Computed values

Within r2SCAN+rVV10, SnEt4 adsorbed on α-cristobalite SiO2(101) with 4.9 single silanols per nm² (molecularly adsorbed at 0.61 per nm²) (remark: this method missed its lab check) is found to have an adsorbate binding energy E_b (more negative = stronger binding) of -0.70 eV. Within r2SCAN+rVV10, HfCp(NMe2)3 adsorbed on hydroxylated bixbyite Y2O3(111), with 3.1 bridging OH per nm² (coverage 0.52 per nm², intact) (remark: not checked against measurements; a bond of the surface opens) is found to have an adsorbate binding energy E_b (more negative = stronger binding) of -1.48 eV.